Simulation summary

SCAN0 run on C₇H₇NO₃S (P1̄, #2), under 2 GPa pressure finished: calculated smallest direct gap = 3.775 eV
DFT-r2SCAN run on SnV₄CGe₄ (I4̄m2, #119), fixed SnSi₄CGe₄ cell finished: calculated band gap Eg = 0.0 eV